unimolecular rate theory on ωB97M-V//PBE0-D3(BJ) run on gaseous CH2CCHNCH2, 10 Pa in a N2 background of 100 Pa (remark: this method missed its lab check on main-group rates; faster routes may be missing) finished: upper bound on the total one-step unimolecular decomposition rate constant, as log10(k/s⁻¹), at 100 °C = -18.8, upper bound on the total one-step unimolecular decomposition rate constant, as log10(k/s⁻¹), at 200 °C = -11.1, upper bound on the total one-step unimolecular decomposition rate constant, as log10(k/s⁻¹), at 300 °C = -6.3, upper bound on the total one-step unimolecular decomposition rate constant, as log10(k/s⁻¹), at 400 °C = -3.0, conservative (lower-bound) decomposition temperature, total one-step unimolecular rate of 0.01 s⁻¹ = 445 °C